Simulation summary

| formula | system | functional | remark | result |
|---|---|---|---|---|
| hydroxylated α-Al2O3(0001) surface with 15.3 bridging OH groups per nm² | Al atom (in C2H6Al; bonded to 2 C, and to 2 O of the surface) of the adsorbed product of the step O-SiMe3* + AlMe3 → O-AlMe2* + SiMe4 (earlier: SiMe3(NMe2) binds at O-H and loses NMe2 as HNMe2), surface coverage 0.73 nm⁻² | r²SCAN ΔSCF on r²SCAN+rVV10 geometries | not checked against measurements; the product may have lower forms | core-level shift (CLS) of Al 2p3/2 relative to aluminum coordinated to 3 C in the free AlMe3 molecule -2.10 eV; initial-state part of the Al 2p3/2 shift (relative to Al bonded to 3 C in gaseous AlMe3) -1.06 eV; final-state (screening) part of the Al 2p3/2 shift (relative to Al bonded to 3 C in gaseous AlMe3) -1.04 eV |
| clean (110)-oriented NiAl surface | surface Al atom (bonded to 6 Ni and 4 Al, and to Ni of the adsorbate; level with the adsorbate-free surface's top heavy atom; one of 2 alike) beside intact adsorbed Ni(CO)4, surface coverage 1.08 nm⁻² | PBEsol ΔSCF on r²SCAN+rVV10 geometries | its lab check passed, but had no case like this; partly dissociated, with a bond stretched by over 18%; at best metastable, as a reacted form is lower | Al 2p3/2 binding energy shift relative to the substrate peak 0.22 eV |
| clean (110)-oriented RuAl surface | surface Al atom (bonded to 6 Ru and 2 Al, and to Cl and Mo of the adsorbate; level with the adsorbate-free surface's top heavy atom) beside reacted MoCl5 (split into Cl4Mo (on Al and Ru) and Cl (on Al and Ru)), surface coverage 1.00 nm⁻² | r²SCAN ΔSCF on r²SCAN+rVV10 geometries | its lab check passed, but had no case like this; other products may be lower | Al 2p3/2 binding energy shift relative to the substrate peak 0.61 eV; Al 2p3/2 XPS shift due to initial-state effects, measured from the substrate's own peak 0.81 eV; Al 2p3/2 XPS shift due to final-state effects, measured from the substrate's own peak -0.20 eV |
| AlN(10-10), with one NH2 on each top Al and one H on each top N | Al atom (in C3H9AlNO; bonded to O and N, and to 2 N of the surface) of the adsorbed product of the step N-AlMe(OiPr)* + NH3 → N-Al(NH2)(OiPr)* + CH4 (earlier: AlMe2(OiPr) monomer binds at N-H and loses Me as CH4), coverage 1.08 per nm² | PBEsol ΔSCF on r²SCAN+rVV10 geometries | not checked against measurements; the product may have lower forms | EB(Al 2p3/2) − EB(Al 2p3/2 of gaseous AlMe2(OiPr), site bonded to O and 2 C) -1.88 eV |